{"formula": "Ca₂ZrPt₇P₃ (calcium zirconium platinum phosphide)", "sg": "I4̄m2, No. 119", "xc": "SevenNet-l3i5 (machine-learned potential)", "mean atomic volume [Å^3/atom]": 17.6}
{"formula": "ScICl", "sg": "P1, No. 1", "case": "chemically ordered, P1", "xc": "r2SCAN+D3(BJ)", "remark": "doubtful: it includes the strain energy of another functional's geometry", "formation energy from the elements [eV per atom]": -1.86}
{"formula": "BaBi₂ intermetallic", "sg": "C2/m, No. 12", "xc": "BLYP", "remark": "doubtful", "electronic density of states near the Fermi level (within about 0.2 eV) [states/eV per atom]": 0.442}
{"formula": "GaAl4AsSb4", "sg": "Imm2", "xc": "DFT-PBEsol", "conduction-band effective mass [m₀]": 0.08}
{"formula": "TaWC₂ (tantalum tungsten carbide)", "sg": "Imm2, No. 44", "xc": "DFT-HSE06", "electronic density of states near the Fermi level (within about 0.2 eV) [states/eV per atom]": 0.522}
{"formula": "ordered LuTe₀.₅S₀.₅", "sg": "R3m, No. 160", "xc": "DFT-HSE06", "compression modulus [GPa]": 85}
{"formula": "La3Ag2NiGa2Sn", "sg": "Cm", "xc": "MACE-MPA-0 (machine-learned potential)", "polycrystalline transverse sound velocity [km/s]": 1.902, "θ_D^el [K]": 220.9}
{"formula": "CoCrSb (cobalt chromium antimonide)", "sg": "Pnma, No. 62", "xc": "DFT-r2SCAN", "total magnetic moment per atom [μB per atom]": 0.45}
{"formula": "Fe₅Al₃ intermetallic", "sg": "Im3̄m, No. 229", "case": "biaxially strained by -1% in the (001) plane", "xc": "DFT (LDA)", "calculated bandgap [eV]": 0.00}
{"formula": "CsRbSn₂O₃ (cesium rubidium tin oxide)", "sg": "R3̄m, No. 166", "case": "+3.6% shear, axes [11̄00] and [0001]", "xc": "DFT-HSE06", "calculated minimum direct band gap [eV]": 1.819, "direction-averaged hole mass m_h (harmonic mean) [m₀]": 0.271, "strain energy [meV/atom]": 1.455, "shear component of the stress tensor [GPa]": 0.505}
{"formula": "ordered Mg₀.₂₅Cd₀.₇₅O", "sg": "Cmmm, No. 65", "case": "chemically ordered, Imma", "xc": "r2SCAN+D4", "mean atomic volume [Å^3/atom]": 12.1}
{"formula": "RbBeSb (rubidium beryllium antimonide)", "sg": "P6₃/mmc, No. 194", "xc": "mBEEF", "mean atomic volume [Å^3/atom]": 30.1}
{"formula": "ilmenite-type CuVO3", "sg": "R-3", "xc": "DFT-HSE06", "calculated minimum direct band gap [eV]": 1.803, "median ħω of optical transitions [eV]": 3.423}
{"formula": "ZrTi₂W intermetallic", "sg": "P4/mmm, No. 123", "xc": "DFT-HSE06", "calculated bandgap [eV]": 0.00}
{"formula": "La₂AlSi (lanthanum aluminum silicide)", "sg": "Amm2, No. 38", "case": "biaxially strained by -3% in the (010) plane", "xc": "optB88-vdW", "calculated bandgap [eV]": 0.00}
{"formula": "MgCd₂ZnTe₄ (magnesium cadmium zinc telluride)", "sg": "P4̄2m, No. 111", "xc": "GAM", "remark": "without LO-TO splitting", "highest optical phonon frequency at Γ [1/cm]": 218}